Calculated properties

## Ge dangling bond (backed by two Si and one Ge) with added H near the interface of SiO2 on relaxed Si0.5Ge0.5(001), Si0.5Ge0.5 side of interface 2, d = 0.5 Å
HSE06 results
remark: one site in one model; a lower structure may be missing; this method missed its lab check
energy gain on capture of a free H atom (positive if bound) without change of the charge state 0: 3.29 eV
binding energy (BE) relative to gas-phase atomic H (E_F − E_VBM = 0 in Si0.5Ge0.5, positive means bound): 3.29 eV
H binding energy relative to the gas-phase atom (positive when bound, E_F midway between the VBM and CBM of Si0.5Ge0.5): 2.97 eV
energy cost of removing the bound H as a free atom with E_F at the conduction band edge of Si0.5Ge0.5: 2.50 eV

## H-decorated O vacancy near the interface of amorphous SiO2 on amorphous InGaZnO4 (interface model 2), distance from interface 2 into the amorphous InGaZnO4: 3.4 Å
r2SCAN results
remark: one site in one model; includes a wider rearrangement of the stack; a lower structure may be missing; the passivant doesn't stay bonded at the defect; its depth differs with its charge; not checked against measurements
hydrogen binding energy (positive when bound, relative to the free atom) for E_F at the top of the valence band of amorphous InGaZnO4: 4.68 eV
H binding energy with E_F at midgap of a-InGaZnO4 (free-atom reference, positive = bound): 3.93 eV

## defect complex of an oxygen vacancy and an added hydrogen atom near the a-Al2O3/a-In3GaZn2O8 heterointerface, distance from interface 2 into the amorphous In3GaZn2O8: 0.6 Å
r2SCAN results
remark: one site in one model; not checked against measurements
energy gain on capture of a free H atom (positive if bound) without change of the charge state +1: 3.54 eV

## Si dangling bond (backed by two O and one Si) with added H near the interface of SiO2 on Si(111), distance from interface 1 into the amorphous SiO2: 1.4 Å
r2SCAN results
remark: one site in one model; a lower structure may be missing; the same calculation in HSE06 missed its lab check
energy gain on capture of a free H atom (positive if bound) without change of the charge state 0: 3.84 eV
E_b vs. free H atom (E_F = E_V of Si, positive if bound): 3.51 eV
binding energy relative to an isolated H atom with the Fermi level at Si midgap (positive = bound): 3.84 eV
H binding energy with respect to the isolated atom, Fermi energy at the conduction-band edge of Si (positive if binding is favourable): 3.84 eV

## defect complex of an oxygen vacancy and an added hydrogen atom near the a-HfO2/a-InGaZnO4 heterointerface, distance from interface 1 into the amorphous HfO2: 0.0 Å
HISS results
remark: one site in one model; includes a wider rearrangement of the stack; a lower structure may be missing; not checked against measurements
binding energy E_b referenced to an isolated H atom, positive for a bound state, for the Fermi level at the conduction band minimum of amorphous InGaZnO4: 3.27 eV

## Mg_Ga + H near the interface of amorphous Al2O3 on amorphous InGaZnO4, distance from interface 1 into the amorphous InGaZnO4: 2.3 Å
HSE06 results
remark: one site in one model; not checked against measurements
energy gain on capture of a free H atom (positive if bound) without change of the charge state 0: 5.20 eV
binding energy E_b referenced to an isolated H atom, positive for a bound state, for the Fermi level at the conduction band minimum of amorphous InGaZnO4: 3.69 eV

## O vacancy with one extra H atom near the interface between (001)-oriented bixbyite In2O3 and an amorphous Al2O3 overlayer, 7.3 Å past interface 1 into the bixbyite In2O3
r2SCAN results
remark: one site in one model; the passivant doesn't stay bonded at the defect; its depth differs with its charge; not checked against measurements
H binding energy (relative to the isolated atom, positive means bound) with the electron chemical potential at the VBM of In2O3 (bixbyite): 4.22 eV
binding energy relative to an isolated H atom with the Fermi level at midgap of bixbyite In2O3 (positive = bound): 3.39 eV

## O vacancy with added H near the interface of SiO2 on the polar faces of GaN, 0.7 Å into amorphous SiO2 from interface 1 (Ga face, (0001), of GaN)
r2SCAN results
remark: one site in one model; the passivant doesn't stay bonded at the defect; not checked against measurements
binding energy (BE) relative to gas-phase atomic H (E_F − E_VBM = 0 in GaN, positive means bound): 3.27 eV

## defect complex of an oxygen vacancy and an added hydrogen atom near the a-Al2O3/a-InGa3Zn2O8 heterointerface, distance from interface 1 into the amorphous InGa3Zn2O8: 2.6 Å
HSE06 results
remark: one site in one model; the passivant doesn't stay bonded at the defect; not checked against measurements
energy gain on capture of a free H atom (positive if bound) without change of the charge state +1: 3.18 eV
binding energy E_b referenced to an isolated H atom, positive for a bound state, for the Fermi level at the conduction band minimum of amorphous InGa3Zn2O8: 2.39 eV

## a Si dangling bond (backed by three C) with added H near the interface of SiO2 on the polar faces of 4H-SiC, 0.8 Å into the 4H-SiC from interface 1, the Si face, (0001), of 4H-SiC against SiO2
r2SCAN results
remark: one site in one model; a lower structure may be missing; the same calculation in HSE06 missed its lab check
energy gain on capture of a free H atom (positive if bound) without change of the charge state 0: 3.64 eV
H binding energy E_b (vs. free atom, positive = bound, E_F at the 4H-SiC VBM): 2.38 eV
hydrogen binding energy referenced to the isolated atom (Fermi energy at the center of the 4H-SiC bandgap, positive if favorable): 3.64 eV
E_bind(H) (isolated-atom reference, exothermic positive, E_F = E_CBM of 4H-SiC): 3.64 eV

## a Si dangling bond (backed by two Si and one O) with added H near the interface of HfO2/nitrided SiO2 on Si(001), 0.4 Å into the Si from interface 1, the upper (001) face of Si against SiO2
HSE06 results
remark: one site in one model; a lower structure may be missing; this method missed its lab check
energy gain on capture of a free H atom (positive if bound) without change of the charge state 0: 3.63 eV
E_b vs. free H atom (E_F = E_V of Si, positive if bound): 3.34 eV
binding energy relative to an isolated H atom with the Fermi level at Si midgap (positive = bound): 3.63 eV
H binding energy with respect to the isolated atom, Fermi energy at the conduction-band edge of Si (positive if binding is favourable): 3.61 eV

## defect complex of an indium vacancy and an added hydrogen atom near the a-HfO2/a-In2O3 heterointerface, distance from interface 1 into the amorphous In2O3: 3.0 Å
HISS results
remark: one site in one model; includes a wider rearrangement of the stack; a broken-symmetry spin state; its depth differs with its charge; not checked against measurements
energy gain on capture of a free H atom (positive if bound) without change of the charge state +3: 4.82 eV
energy gain on capture of a free H atom (positive if bound) without change of the charge state +2: 4.84 eV

## B on Si's site with added H near the interface of HfO2/SiO2 on Si0.75Ge0.25(001) strained to Si, depth 3.1 Å in Si0.75Ge0.25 from interface 1, upper Si0.75Ge0.25(001)/SiO2 interface
HISS results
remark: one site in one model; not checked against measurements
energy gain on capture of a free H atom (positive if bound) without change of the charge state -1: 1.24 eV
binding energy (BE) relative to gas-phase atomic H (E_F − E_VBM = 0 in Si0.75Ge0.25, positive means bound): 2.46 eV
H binding energy relative to the gas-phase atom (positive when bound, E_F midway between the VBM and CBM of Si0.75Ge0.25): 1.87 eV
energy cost of removing the bound H as a free atom with E_F at the conduction band edge of Si0.75Ge0.25: 1.28 eV

## defect complex of an oxygen vacancy and an added hydrogen atom near the a-HfO2/a-InGa3Zn2O8 heterointerface, distance from interface 1 into the amorphous InGa3Zn2O8: 2.5 Å
r2SCAN results
remark: one site in one model; the passivant doesn't stay bonded at the defect; not checked against measurements
energy gain on capture of a free H atom (positive if bound) without change of the charge state +1: 3.12 eV

## defect complex of an oxygen vacancy and an added hydrogen atom near the a-Al2O3/a-InGaZn4O7 heterointerface, distance from interface 2 into the amorphous Al2O3: 0.4 Å
r2SCAN results
remark: one site in one model; the passivant doesn't stay bonded at the defect; includes a wider rearrangement of the stack; not checked against measurements
energy gain on capture of a free H atom (positive if bound) without change of the charge state +1: 3.82 eV

## Ga dangling bond (backed by two As and one O) with added H near the interface of Al2O3 on cation-terminated In0.5Ga0.5As(001), site in In0.5Ga0.5As, distance to interface 2 = 0.3 Å, lower (001) face terminated by cations, next to Al2O3
HSE06 results
remark: one site in one model; a lower structure may be missing; not checked against measurements
energy gain on capture of a free H atom (positive if bound) without change of the charge state 0: 2.99 eV
binding energy (BE) relative to gas-phase atomic H (E_F − E_VBM = 0 in In0.5Ga0.5As, positive means bound): 1.82 eV
H binding energy relative to the gas-phase atom (positive when bound, E_F midway between the VBM and CBM of In0.5Ga0.5As): 2.08 eV
energy cost of removing the bound H as a free atom with E_F at the conduction band edge of In0.5Ga0.5As: 2.34 eV

## Si dangling bond (backed by three N) with added H near the interface of SiO2 on Si3N4, distance from interface 1 into the amorphous Si3N4: 6.8 Å
HISS results
remark: one site in one model; a nearby site is lower; a lower state of another sort isn't counted; a lower structure may be missing; not checked against measurements
energy gain on capture of a free H atom (positive if bound) without change of the charge state 0: 3.89 eV

## near-interfacial O-DB (backed by 2 Al, H added) in the amorphous Al2O3/1L-MoS2 stack, distance from interface 1 into the amorphous Al2O3: 1.2 Å
r²SCAN+rVV10 results
remark: one site in one model; a lower structure may be missing; not checked against measurements
energy gain on capture of a free H atom (positive if bound) without change of the charge state 0: 5.27 eV
binding energy (positive if bound) relative to a free H atom (Fermi level at the VBM of monolayer MoS2): 5.27 eV
binding energy (positive if bound) relative to a free H atom (Fermi level at mid-gap of monolayer MoS2): 4.55 eV
binding energy (positive if bound) relative to a free H atom (Fermi level at the CBM of monolayer MoS2): 3.69 eV

## near-interfacial O-DB (backed by 2 Hf, H added) in the amorphous HfO2/1L-WSe2 stack, distance from interface 1 into the amorphous HfO2: 1.5 Å
HSE06+D3(BJ) results
remark: one site in one model; a lower structure may be missing; not checked against measurements
binding energy (positive if bound) relative to a free H atom (Fermi level at the VBM of monolayer WSe2): 3.99 eV
binding energy (positive if bound) relative to a free H atom (Fermi level at mid-gap of monolayer WSe2): 3.11 eV
binding energy (positive if bound) relative to a free H atom (Fermi level at the CBM of monolayer WSe2): 2.24 eV

## an N dangling bond (backed by two Al and one Ga) with added H near the interface of SiO2 on the polar faces of Al0.25Ga0.75N, 1.0 Å into the Al0.25Ga0.75N from interface 2, the N face, (000-1), of Al0.25Ga0.75N against SiO2
HISS results
remark: one site in one model; a lower structure may be missing; not checked against measurements
energy gain on capture of a free H atom (positive if bound) without change of the charge state 0: 4.87 eV
binding energy (BE) relative to gas-phase atomic H (E_F − E_VBM = 0 in Al0.25Ga0.75N, positive means bound): 4.87 eV
H binding energy relative to the gas-phase atom (positive when bound, E_F midway between the VBM and CBM of Al0.25Ga0.75N): 4.79 eV
energy cost of removing the bound H as a free atom with E_F at the conduction band edge of Al0.25Ga0.75N: 2.49 eV

## defect complex of an oxygen vacancy and an added hydrogen atom near the a-HfO2/a-In3GaZn2O8 heterointerface, distance from interface 1 into the amorphous In3GaZn2O8: 1.2 Å
r2SCAN results
remark: one site in one model; the passivant doesn't stay bonded at the defect; not checked against measurements
energy gain on capture of a free H atom (positive if bound) without change of the charge state +1: 3.52 eV

## an O vacancy with added H near the interface of orthorhombic Hf0.5Zr0.5O2(100) on amorphous SiO2, 0.3 Å into the orthorhombic Hf0.5Zr0.5O2 from interface 1
HSE06 results
remark: one site in one model; not checked against measurements
energy gain on capture of a free H atom (positive if bound) without change of the charge state +1: 3.57 eV
energy gain on capture of a free H atom (positive if bound) without change of the charge state 0: 1.66 eV